{"compound": "the reaction SiI2OC(CH3)(CHC(CH3)(O))* → acac* + SiI2* on Sc/Si-terminated ScSi(010) (axes c < a < b)", "system": "acac: acetylacetonate", "method": "optB88-vdW//rev-vdW-DF2", "remark": "the same calculation in rev-vdW-DF2 missed its lab check; only an estimate, as no saddle converged; a reactant or product has no intact minimum; further bonds break past the saddle", "activation energy from the adsorbed reactant [eV]": 0.30}
{"compound": "α-beryllium oxide", "system": "Li(Be), net spin 1 μB at charge 0 and 0 μB at charge -1", "method": "DD-r²SCAN", "remark": "such barriers missed their lab check, and real ones can be far lower", "Marcus barrier for hole capture in charge state -1 [eV]": 0.03}
{"compound": "periodic (001) heterostructure of alternating SrTiO3 and SrZrO3 perovskite layers", "system": "3 and 1 cation planes in turn, stress-free, space group Pc, pseudocubic axes a ≤ b, single domain at 0 K and fixed strain", "method": "DFT-LDA", "remark": "the same calculation in r2SCAN+rVV10 missed its lab check; the cell is polar, so this may be a frozen ferroelectric's response; its symmetry isn't settled; omits the quantum motion that keeps real SrTiO3 non-polar", "lower bound on the mean static permittivity": 170, "static permittivity ε⊥ perpendicular to the layers": 102, "lower bound on the static permittivity along a": 210, "lower bound on the static permittivity along b": 210, "static relative permittivity along the c axis": 102}
{"compound": "SiO2(101) (α-cristobalite, 4.9 single silanols/nm²)", "system": "band of the O-H stretch of weakly hydrogen-bonded OH bonded to Si (the higher in wavenumber of 2 such; 2 modes per cell) at the reacting site before the step O-H* + Hf(OEt)4 → O-Hf(OEt)3* + EtOH, 1.6 nm² cell", "method": "DFT (PBEsol)", "remark": "such values missed their lab check in r2SCAN+rVV10", "intensity-weighted band centre (harmonic) [cm⁻¹]": 3588}
{"compound": "amorphous In-Zn oxide (In:Zn = 1:3)", "system": "Zn atom (bonded to 5 O; to 4 O without the defect; 3.38 Å from the defect) at interstitial H (charge -1; as H on metal; nearest metals Zn at 1.7 Å, In at 1.9 Å, Zn at 2.2 Å, In at 2.5 Å and Zn at 2.9 Å)", "method": "r2SCAN meta-GGA", "remark": "such values missed their lab check; a learned potential made the glass; usually not the lowest form at this charge", "C_Q(⁶⁷Zn) [MHz]": 24.0, "ηQ": 0.69}
{"compound": "(0001)-oriented β-Si3N4 capped with Cl and NH at respective areal densities of 6.0 and 6.0 per nm²", "system": "etch step (*N)2SiCl2 + HF(g) → (*N)SiCl2F + *NH (HF breaking the Si-N back bond; once the site has reacted with 1 HCl; the site also has a dative bond to *NH2), 1.50 nm² cell", "method": "HSE06-D3(BJ)//r²SCAN+rVV10 with a CCSD(T) cluster correction", "remark": "r2SCAN+rVV10 missed its lab check on barriers; a barrierless path may exist; includes the relief of any strain from the step before; other bonds change too", "reverse barrier height [eV]": 2.56}
{"compound": "InGaZnO4 (amorphous)", "system": "Zn atom (neighbours O at 1.96, 2.08 and 2.12 Å; H at 1.62 Å; nearest metal Zn at 2.88 Å; 1.62 Å from the defect) at an O vacancy with one H 4.0 Å away (charge -1; as H on metal; the missing O was bonded to 1 In, 1 Ga and 1 Zn; the metals nearest to the vacant site are Ga at 1.4 Å, In at 1.7 Å, Zn at 2.2 Å, Zn at 3.3 Å and In at 3.5 Å)", "method": "LAK on r²SCAN geometries", "remark": "such values missed their lab check; a learned potential made the glass; metals trap two of the electrons, and in HSE06 such forms are almost never as stable as charge +1", "C_Q(⁶⁷Zn) [MHz]": 21.9, "ηQ": 0.14}
{"compound": "gas-phase conversion of RhF5I to RhF4I2 via protonolysis by HI with release of HF", "method": "ωB97M-V//ωB97X-D3(BJ)", "remark": "this method missed its lab check on transition metals' reaction enthalpies; spin-contaminated; a ground state's spin is unsure; a species has a lower, rearranged form", "enthalpy change of the reaction at 298 K [kJ/mol]": -175.6, "reaction Gibbs energy ΔrG at 100 °C and 1 bar [kJ/mol]": -176.4, "reaction Gibbs energy ΔrG at 200 °C and 1 bar [kJ/mol]": -176.2, "reaction Gibbs energy ΔrG at 300 °C and 1 bar [kJ/mol]": -175.8, "reaction Gibbs energy ΔrG at 400 °C and 1 bar [kJ/mol]": -175.5}
{"compound": "gas-phase reaction Hf(SiH3)(OMe)3 → Hf(OMe)3 + SiH3", "method": "a collision-limit estimate on r²SCAN-D4//PBE0-D3(BJ)", "remark": "not checked against measurements", "upper limit of log10 k∞ (k∞ in s⁻¹) at 200 °C": -9.9, "upper limit of log10 k∞ (k∞ in s⁻¹) at 300 °C": -4.9, "upper limit of log10 k∞ (k∞ in s⁻¹) at 400 °C": -1.4}
{"compound": "ordered Hf0.5Zr0.5O2", "space_group": "Pc", "system": "La(Hf), net spin 2 μB at charge +1 and 1 μB at charge 0", "method": "HISS", "remark": "the same atoms are lower as another defect", "mass-weighted displacement ΔQ between charge states +1 and 0 [amu^½ Å]": 3.45, "max. atomic displacement, +1/0 [Å]": 0.18}
{"compound": "grain boundary diffusion of Ar along the Σ5 (210)[001] symmetric tilt grain boundary in fcc Rh", "method": "RPBE", "remark": "the same calculation in r2SCAN missed its lab check", "E_seg relative to the most stable bulk Rh site (negative = bound) [eV]": -2.32}
{"compound": "bond cleavage in H2O* yielding OH* and H* on the (110) facet of Mo after preadsorption of 2.3 C5H4Et per nm²", "system": "1.75 nm² cell", "method": "harmonic transition-state theory on r²SCAN+rVV10//rev-vdW-DF2", "remark": "the same calculation in rev-vdW-DF2 missed its lab check on clean surfaces' barriers; any barrier to entering the layer is left out", "decadic logarithm of the reactive sticking coefficient at 300 °C in the absence of blocking by the layer": -0.1}